Computed values

| Compound | Symmetry | Case | Theory | Result |
|---|---|---|---|---|
| Zr4Os2N | Fd-3m | (110) surface | DFT (r2SCAN) | surface energy 2.25 J/m2 |
| HgSb2 | P-3m1, No. 164 | interstitial hydrogen (H_i) | r2SCAN+rVV10 | binding energy of one added H atom -0.78 eV; volume that one added H atom takes up 10.3 Å³; change of the cell's net moment with one H atom added 0.00 μB |
| AlIrY | Pnma, No. 62 | (101)-oriented surface | DFT (r2SCAN) | surface energy 1.39 J/m2 |
| tetradymite-type Bi2Te2Se | R-3m | - | r2SCAN+D4 | shear modulus 17 GPa; Young's modulus 42 GPa |